Computed values

CIY, two-dimensional (2D) nanosheet | DFT (PBE) | lattice parameter along the a axis 3.905 angstrom | b 7.300 angstrom | thickness t measured between outermost atomic centres 6.957 angstrom
YTaO4 in P21, N substituting for O (next to 3 O, 2 Ta and 2 Y), 1 in 16 | HSE06 hybrid DFT | calculated E_LUMO − E_HOMO 2.492 eV | net μ_spin per cell 1 Bohr magnetons | largest atomic spin magnetic moment 0.517 Bohr magnetons
TeSe in C2, neutral Te vacancy (site 2 of 2), 36-atom cell | DFT (PBE) | calculated maximum bandgap in the neighbourhood of the Fermi energy 0.472 eV | calculated E_LUMO − E_HOMO 0.472 eV; vs experimental value: undoped Se0.5Te0.5 (alloy, P3121): optical gap = 0.75 eV (approximate, nominal composition, optical absorption)
cubic Cu3Ni in Pm-3m, (111) slab, 4.1 Å film | DFT (PBEsol) | work function φ 5.01 eV
rhombohedral AlAs3In4P2 in R3m, (11-20) slab, 8.5 Å film | r2SCAN meta-GGA | ionization potential 5.37 eV
wurtzite AlAs in P63mc | PBE0@PBE | calculated minimum direct energy gap 3.083 eV; vs experimental value: AlAs (F-43m): smallest direct gap = 2.9 eV (300 K)
rhombohedral ordered Mg0.4Zn0.6Te in R3m, (010) slab, 4.4 Å film | DFT (PBEsol) | ionization potential 5.64 eV
monoclinic Pb4Se5Sn in C2/m, V_Se⁰ (site 1 of 3), 30-atom cell, from the pure elements | PET-MAD-S 1.6 (machine-learned potential) | formation enthalpy 2.50 eV
rocksalt SnTe | r2SCAN meta-GGA | lattice parameter along the a axis 6.370 angstrom | crystal density 6.329 g cm⁻³ | mean distance to the closest neighbouring atom 3.185 angstrom | mean Te–neighbor distance (6 nearest neighbors) 3.185 angstrom; vs experimental value: a = 6.298 Å (cubic), density = 6.445 g/cm³ (cubic, 298 K)
monoclinic Al3GaIn4S4Se4 in Pm | PBE+rVV10L | harmonic mean of the directional hole effective masses 0.318 m_0
AlNZr2 MAX phase | DFT (PBE) | DOS near EF (about ±0.4 eV) 0.381 states/eV per atom
hexagonal MoSeTe in P-6m2, As_Te, 1 in 8 | DFT-LDA | calculated maximum bandgap in the neighbourhood of the Fermi energy 0.512 eV | calculated E_LUMO − E_HOMO 0.000 eV